First-principles data

Formula & Case & Method & Remark & Result \\
\hline
non-crystalline SiO$_{2}$ with 4.1 surface OH groups per square nanometer & reaction [C4H9O3P]H* + HfCl4 → [C4H9O3P]HfCl3* + HCl at a full inhibitor layer of butylphosphonic acid (bound by BuPO3H2 + OH* → PC4H10O3* + H2O; 3.4 per nm²), 1.45 nm² cell, gas at 10 Pa & transition-state theory on rev-vdW-DF2//r2SCAN+rVV10 & not checked against measurements; a chelated product may be lower; one patch of a glass that a learned potential made; the separated products may be too high; the slab has a lower form; with estimated vibrations & E$_{A}$ (Arrhenius) for volatile product desorption at 250 °C 0.31 eV; log10(k$_{des}$/s⁻¹) of the gaseous product at 250 °C 12.4 \\
trisilylamine adsorbed on amorphous InGaZnO4 with 6.9 OH per nm² & coverage 0.86 per nm², reacted: split into Si3NH8 (on O) and H (on Ga), 1 Si-H bond opened & HSE06-D3//r2SCAN+rVV10 & not checked against measurements; one small patch, and a learned potential made the glass; the surface is metastable, as it has a lower form; other products may be lower & reactive adsorption energy relative to the gas-phase molecule (negative = exothermic) -1.96 eV \\